formula, space group, case, functional, remark, ΔE_sub [eV]
hexagonal Ta3WN4, P-6m2, "substitutional Mo on the W site (Mo_W), 1-in-4 replacement", PBE, -, -0.5
trigonal TiPBr, P3m1, "substitutional Ge on the P site (Ge_P), 1-in-9 replacement", rVV10, -, 1.9
1T-zirconium ditelluride, -, "substitutional Sb on the Te site (Sb_Te), 1-in-18 replacement", PET-MAD-S 1.6 (machine-learned potential), doubtful: it includes the strain energy of another functional's geometry, 1.5
rhombohedral SnBiSbSe4, R3m, "substitutional Cl on the Se site (Cl_Se) (next to 3 Bi and 3 Sb), 1-in-16 replacement", rev-vdW-DF2, -, -0.2